monoclinic Pb7STe6 [C2/m], neutral S self-interstitial, periodic cell with 42 atoms by HSE06 => computed widest band gap in the vicinity of the Fermi level 1.040 eV, computed occupied-unoccupied gap 1.040 eV